First-principles data

Compound	Case	Theory	Remark	Result
reaction Ru(Me-amd)2(CO)* → Ru(Me-amd)(CO)* + Me-amd* on Ru(10-11)	Me-amd: N,N'-dimethylacetamidinate	rev-vdW-DF2	this method puts whole depositions too far uphill; close to its periodic image, so may depend on the cell's size	energy change of the surface reaction, each species adsorbed on its own -0.58 eV
MoO(OH)* + H* → MoO* + H2O* on Mo(111)	-	RPBE//rev-vdW-DF2	this method puts whole depositions too far uphill	energy change of the surface reaction, each species adsorbed on its own 1.17 eV
non-crystalline HfO2 with 6.7 surface OH groups per square nanometer	reaction HfCl4 → HfCl3* + Cl* at a full inhibitor layer of butylphosphonic acid (bound by BuPO3H2 + OH* → PC4H10O3* + H2O; 3.3 per nm²), less one molecule per cell,, cell footprint 1.19 nm²	optB88-vdW//r2SCAN+rVV10	not checked against measurements; one patch of a glass that a learned potential made	final-state energy with products adsorbed, relative to reactants at infinite separation -1.84 eV
otherwise H-terminated Si(001)-(2×1)	reaction SiCl3* + H* → SiCl2* + HCl(g) (elimination from an adsorbed fragment; the group's Cl leaves with the other site's H, and its Si atom bonds to that site) at the two atoms of one dimer (Si-SiCl3 and Si-H), cell cross-section 2.36 nm² parallel to the surface	RPBE//r2SCAN+rVV10	not checked against measurements	E_rxn to fully separated products 1.79 eV; energy of reaction to the adsorbed products (desorption not included) 1.93 eV; desorption energy E_des (gaseous product) -0.15 eV
non-crystalline SiO2 with 4.1 surface OH groups per square nanometer	reaction [C2F3O2]* + Ru(EtCp)2 → EtCp* + [C2F3O2]Ru(EtCp) (Ru(EtCp)2 = bis(ethylcyclopentadienyl)ruthenium) at a full inhibitor layer of CF3COOH (bound by CF3COOH + OH* → C2O2F3* + H2O; 3.4 per nm²), less one molecule per cell,, cell footprint 1.45 nm²	ωB97M-V//r2SCAN+rVV10	not checked against measurements; one patch of a glass that a learned potential made; the by-product is still bonded; the slab has a lower form	relative energy of the intermediate still holding the byproduct (separated reactants = 0) 1.49 eV
the reaction RhO(CH2CHCHCH2)* → Rh(CH2CHCHCH2)* + O* on Rh(211)	-	rev-vdW-DF2	this method puts whole depositions too far uphill	energy change of the surface reaction, each species adsorbed on its own -0.20 eV
Ta(C2H4)Br4* → TaBr4* + C2H4* on Al-terminated Al3Ta(110)	-	rev-vdW-DF2	this method puts whole depositions too far uphill	energy change of the surface reaction, each species adsorbed on its own -0.57 eV
reaction iPr-amd* → CH3CH(CH3)NC(CH3)NC(CH3)CH3* + H* on Al/Ni-terminated NiAl(110)	iPr-amd: N,N'-diisopropylacetamidinate	optB88-vdW//rev-vdW-DF2	not checked against measurements	energy change of the surface reaction, each species adsorbed on its own 0.64 eV
the reaction Ir(MeCp)* + O* → Ir* + cyclo[C(CH3)(O)CHCHCHCH]* on Ir(211)	-	optB88-vdW//rev-vdW-DF2	this method puts whole depositions too far uphill	energy change of the surface reaction, each species adsorbed on its own 0.90 eV
decomposition of HCO* into CH* and O* over the Mo/Si-terminated (110) facet of MoSi2 in its tetragonal phase	-	r2SCAN+rVV10//rev-vdW-DF2	not checked against measurements	energy change of the surface reaction, each species adsorbed on its own -1.55 eV
elementary step Ta(CH3O)2(NH3)(ad) → Ta(CH3O)2(ad) + NH3(ad) on ε-TaN(10-11) terminated by N atoms	-	RPBE//rev-vdW-DF2	this method puts whole depositions too far uphill	energy change of the surface reaction, each species adsorbed on its own -0.72 eV
the reaction AlH2(N(CH3)2)* → AlH2* + N(CH3)2* on Al/Rh-terminated RhAl(110)	-	r2SCAN+rVV10//rev-vdW-DF2	this method puts whole depositions too far uphill	energy change of the surface reaction, each species adsorbed on its own 0.76 eV
bare Co(0001)	reaction [C2H5O]* + MoO2Cl2 → Cl* + [C2H5O]MoO2Cl at a full inhibitor layer of ethanol (bound by EtOH → C2H5O* + ½ H2; 5.4 per nm²), 1.47 nm² cell	optB88-vdW//r2SCAN+rVV10	not checked against measurements	final-state energy with products adsorbed, relative to reactants at infinite separation -1.53 eV
the reaction AlCl2F* → AlCl2* + F* on Al-terminated Al3Ti(110)	-	optB88-vdW//rev-vdW-DF2	this method puts whole depositions too far uphill	energy change of the surface reaction, each species adsorbed on its own 0.46 eV
SiH2Cl2(ads) → SiH2Cl(ads) + Cl(ads) on Si-terminated C54-phase TiSi2(111)	-	rev-vdW-DF2	not checked against measurements	energy change of the surface reaction, each species adsorbed on its own -0.31 eV
clean Cu(111) surface	reaction Mo(NMe2)4 → Mo(NMe2)3* + NMe2* (Mo(NMe2)4 = tetrakis(dimethylamido)molybdenum), cell footprint 0.88 nm²	r2SCAN+rVV10	not checked against measurements	E(adsorbed products) − E(separated reactants), with the surface annealed -1.93 eV
Ti(NH2)* ⟶ Ti* + NH2* dissociation on the mixed N/Ti-terminated (100) facet of TiN	-	r2SCAN+rVV10//rev-vdW-DF2	this method puts whole depositions too far uphill	energy change of the surface reaction, each species adsorbed on its own 1.63 eV
Si0.5Ge0.5(100), with OH on each dimer's Si and H on its Ge, on alternate sides of the row	reaction Ge-H* + SiMe3(NMe2) → Ge-SiMe3* + HNMe2 (SiMe3(NMe2) = (dimethylamino)trimethylsilane), cell footprint 1.22 nm²	rev-vdW-DF2//r2SCAN+rVV10	not checked against measurements; one random arrangement of the alloy	final-state energy with products adsorbed, relative to reactants at infinite separation -0.80 eV; net reaction energy with reactants and products at infinite separation -0.04 eV; desorption energy E_des of the gas-phase product 0.76 eV